First-principles data

| Formula | System | Method | Remark | Mean length of the stretching bonds [Å] |
|---|---|---|---|---|
| amorphous SiO$_{2}$ surface model (OH coverage = 4.1 nm⁻²) | band of the antisymmetric C-H stretch of CH3 bonded to Si (4 modes per cell) at the reacting site after the step O-H* + SiMe3(NEt2) → O-SiMe2(NEt2)* + CH4, cell area 1.5 nm² | rev-vdW-DF2 | one small patch, and a learned potential made the glass; the product may have lower forms | 1.102 |